HSE06 on r2SCAN geometries gives an O atom (bonded to 3 In at 2.04 to 2.13 Å) in amorphous indium gallium zinc oxide with an atomic ratio of In:Ga:Zn = 3:1:2 (defect-free, quenched sample 6) (remark: such values missed their lab check; a learned potential made the glass) a C_Q(¹⁷O) of 6.38 MHz.
HSE06 on r2SCAN geometries predicts that an O atom (bonded to 1 In, 1 Ga and 1 Zn at 1.84 to 2.05 Å) (the higher in coupling of 2 such) in amorphous InGaZnO$_{4}$ with a low mass density of 4.75 g cm⁻³ (defect-free, quenched sample 5) (remark: such values missed their lab check; a learned potential made the glass) has a C_Q(¹⁷O) of 5.73 MHz.